Simulation summary

## CeY2Fe9 (R-3m), (0001) surface
r2SCAN results
E_vac − EF: 2.9 eV

## Re₂WIrCu₂S₈ (I-42m)
r2SCAN results
formation energy from the elements: -0.6 eV per atom

## lanthanum niobium gallium boride LaNb₃Ga₂B₄ (P2/c)
r2SCAN results
energy relative to competing phases: 49 meV atom⁻¹
cohesive energy: 6.15 eV per atom
electronic DOS g(EF): 0.35 per eV per atom

## Ta3Sb4 (C2/m)
r²SCAN+rVV10 results
formation energy from the elements: -0.2 eV per atom

## cadmium zinc telluride CdZn₄Te₅ (I-4)
r2SCAN results
total magnetic moment per atom: 0.0 Bohr magnetons per atom

## sodium calcium molybdenum oxide Na₂CaMoO₄ (Pmn2₁)
r2SCAN results
largest atomic magnetic moment: 0.93 μ_B
μ0M: 0.00 T
magnetic energy difference ΔE = E_other − EFM (lowest-energy other order): -40 meV per magnetic atom

## zirconium cobalt carbide Zr₃CoC₃ (Pmmm)
PBEsol results
total magnetic moment per atom: 0.0 Bohr magnetons per atom

## orthorhombic FeCaO₃
r2SCAN results
bulk modulus K: 176 GPa

## scandium indium selenide Sc₃InSe₆ (P-6m2)
r²SCAN+rVV10 results
formation energy from the elements: -1.4 eV per atom

## PON (P1)
DD-r²SCANH results
theoretical bandgap energy: 7.1 eV

## LiFePO4 (Pnma)
r²SCAN+U results
ΔV/V0 on Li insertion (V0 = volume of the Li-free host): 5.5 %
average voltage for complete lithium deintercalation: 3.38 V
mean binding energy Eb of the Li atoms: 3.38 eV
energy above the convex hull of competing phases for the host emptied of all lithium: -22 meV atom⁻¹
specific energy as a positive electrode material in lithium cells: 574 Wh/kg

## potassium bismuth rhenium oxide KBiRe₂O₆ (Pmn2₁), (210) surface plane
r²SCAN+rVV10 results
E_vac − EF: 4.0 eV